Computed values

When ordered KZnSb0.5P0.5 (Pmm2) is calculated with HSE06 with spin-orbit coupling, the band gap with spin-orbit coupling in HSE06 is 0.89 eV, the spin splitting at the valence edge in HSE06 is 0.000 meV, the Rashba coefficient of the valence edge in HSE06 is 0.21 eV Å, the share of the valence edge's spins on one axis in HSE06 is 100 %, the overall share of the valence edge's spins on one axis in HSE06 is 100 % and the spin splitting at the conduction edge in HSE06 is 0.000 meV.
We ran DFT-r2SCAN on bismuth magnesium titanate (P21/c) (remark: without LO-TO splitting) and found that its top optical phonon is 663 cm⁻¹.
We ran r2SCAN+rVV10 on cubic cesium silver bismuth chloride and found that its net moment is 0.00 μB per atom.
When CdVO3Cl (Pnma) is calculated with DFT-r2SCAN, the volume is 16.5 Å³ per atom.